Simulation summary

Formula  Space group  Theory  Result
InMn8Ti3  Cm, monoclinic  r2SCAN  K0 72 GPa
Li3Tl3MnCl8  R-3m  r2SCAN+U+rVV10  convex hull distance ΔE_hull 52 meV/atom; density 4.49 g/cc; DFT+SOC formation energy -1.544 eV/atom